Li4Fe4V4O15(OH) (space group P1) | r²SCAN+U (remark: the magnetic order is undecided) | largest atomic moment 3.42 μB | magnetisation 0.04 T | lead of parallel spins over the best other order -26.1 meV per magnetic atom